Simulation summary

DFT (r2SCAN) gives an isolated 0.68 nm thick (11-20) slab of Ru (space group P63/mmc) (5 layers of atoms, upper face decorated with ordered nitrogen adatoms at an areal density of 5 nm⁻²) (remark: not checked against measurements; magnetic here, unlike the bulk, perhaps spuriously) a nitrogen adsorption energy ΔE_ads per adatom (referenced to ½ N2, negative if favorable, without zero-point correction) of -0.52 eV.

DFT (r2SCAN) gives an isolated 1.14 nm thick (001) slab of TaP (space group I41md) (8-atomic-layer slab, asymmetric termination, ordered N adsorption on the Ta-terminated top side at a coverage of 9 × 10¹⁴ atoms/cm²) (remark: not checked against measurements; for the clean film: magnetic here, unlike the bulk, perhaps spuriously) a nitrogen adsorption energy ΔE_ads per adatom (referenced to ½ N2, negative if favorable, without zero-point correction) of -1.16 eV.

RPBE on rescaled r2SCAN geometries predicts that an isolated 1.75 nm thick (100) slab of CoSi (space group P213) (32 atomic planes, top and bottom both Co/Si-terminated, each 0.87 Å from the next Co/Si layer inward as cut, ordered overlayer of 5.2 N adatoms per nm² on the upper surface) (remark: not checked against measurements) has a nitrogen adsorption energy ΔE_ads per adatom (referenced to ½ N2, negative if favorable, without zero-point correction) of 0.39 eV.